r²SCAN+rVV10//rev-vdW-DF2 run on reaction 3 Rh(CH2CHCH2)(CO)2(g) + 2 Si2H6(g) → Rh3Si4(s) + 3 CH3CHCH2(g) + 6 CO(g) + 9/2 H2(g) (remark: this method missed its lab check, putting depositions too far uphill) finished: ΔE_el for the reaction = -4.05 eV, Gibbs reaction energy at 200 °C, all gases at 1 bar each = -9.21 eV, Gibbs reaction energy at 300 °C, all gases at 1 bar each = -10.23 eV, Gibbs reaction energy at 400 °C, all gases at 1 bar each = -11.23 eV
r²SCAN+rVV10//rev-vdW-DF2 run on reaction WCl5(gas) + 9/2 SiH3CH3(gas) ⟶ WSi2(solid) + 5/2 SiCl2(gas) + 27/4 H2(gas) + 9/2 CH3(gas) (remark: this method missed its lab check, putting depositions too far uphill) finished: ΔE_el for the reaction = 9.01 eV, Gibbs reaction energy at 200 °C, all gases at 1 bar each = 3.14 eV, Gibbs reaction energy at 300 °C, all gases at 1 bar each = 2.10 eV, Gibbs reaction energy at 400 °C, all gases at 1 bar each = 1.04 eV
RPBE//rev-vdW-DF2 run on the reaction 1/2 [RhCl(PF3)2]2(g) + 1/2 HCOOH(g) → Rh(s) + 2 PF3(g) + 1/2 CO2(g) + HCl(g) (remark: this method missed its lab check, putting depositions too far uphill) finished: ΔE_el for the reaction = 0.85 eV, Gibbs reaction energy at 200 °C, all gases at 1 bar each = -1.19 eV, Gibbs reaction energy at 300 °C, all gases at 1 bar each = -1.56 eV, Gibbs reaction energy at 400 °C, all gases at 1 bar each = -1.93 eV
optB88-vdW//rev-vdW-DF2 run on reaction PtF6(g) + 5/2 SiH2Cl2(g) → PtSi(s) + 3/2 SiF4(g) + 5 HCl(g) (remark: this method missed its lab check, putting depositions too far uphill) finished: ΔE_el for the reaction = -13.54 eV, Gibbs reaction energy at 200 °C, all gases at 1 bar each = -15.22 eV, Gibbs reaction energy at 300 °C, all gases at 1 bar each = -15.56 eV, Gibbs reaction energy at 400 °C, all gases at 1 bar each = -15.90 eV